DFT results

With r2SCAN, we obtain for AgMg2GaSe2S2 in Pmn21 an electron effective mass of 0.21 mₑ.

With PBEsol, we obtain for Ba substituting for La (site 2 of 2) in LiLa4AuO8 in Cmmm (1 in 8) a cell length a of 5.722 angstrom, a unit-cell parameter b of 12.55 angstrom, a lattice constant c of 5.735 angstrom, an average distance from the dopant site to its 4 nearest neighbors of 2.564 angstrom and a change in average atomic volume of 2.421 %.

With PBEsol, we obtain for the (10-10) surface plane of hcp cobalt metal (8.5 Å thick) a γ_surf of 2.71 J/m². As measured, Co (β (HCP), P63/mmc) has a mean surface energy of 2.1 J/m².

Calculations on the tungsten molybdenum carbide WMoC in P21212 with PBE (remark: doubtful: it includes the strain energy of another functional's geometry) yield an enthalpy of formation of -0.13 eV per atom.

With PBE, we obtain for Cs2TiCl3Br3 in R3m a computed lowest direct bandgap of 1.753 eV.

With PW91, we obtain for the bismuth ruthenium oxide BiRuO3 in R3c (remark: doubtful) a mean density of states in a window of roughly ±0.4 eV centred on EF of 0.634 states/eV per atom.

With PBE, we obtain for the (100) surface plane of D022 VNi3 (5.2 Å thick) a mean density of states in a window of roughly ±0.2 eV centred on EF of 1.421 states/eV per atom.

With PBEsol, we obtain for a neutral Se vacancy (6-fold site) in LiAsSe2 in C2/m (32-atom cell) a mean outward NN displacement Δr around the defect of -0.046 angstrom and a maximum host-atom displacement Δr_max of 0.418 angstrom.